First-principles data

* monoclinic Ba<sub>2</sub>SnS<sub>4</sub> (P2<sub>1</sub>/c): r²SCAN+rVV10 bulk elastic modulus 39 GPa